{"compound": "H/O/TiN(111) with a full O layer on the next-layer N sites and an H:O ratio of 1:3, H sitting on O", "system": "reaction O-H* + AlMe2(OiPr) → O-AlMe(OiPr)* + CH4 (AlMe2(OiPr) = isopropoxodimethylaluminium), 0.93 nm² supercell, gas pressure 10 Pa", "method": "transition-state theory on optB88-vdW//r²SCAN+rVV10", "remark": "r2SCAN+rVV10 missed its lab check on sticking probabilities", "log10 of the reactive sticking coefficient at 250 °C": 0.0}